Computed values

When TiAlN [I-4m2] is calculated with MS0 (remark: doubtful: the average over energy may be far from the value at the Fermi level itself, and can even change the other way), the density of states within about 0.4 eV of the Fermi energy is 0.515 states/eV per atom.